Simulation summary

Within RPBE, one Ag adatom on the Cu(111) surface biaxially compressed by 3% (remark: not checked against measurements) is found to have a hopping diffusion barrier in the easiest direction of 0.026 eV.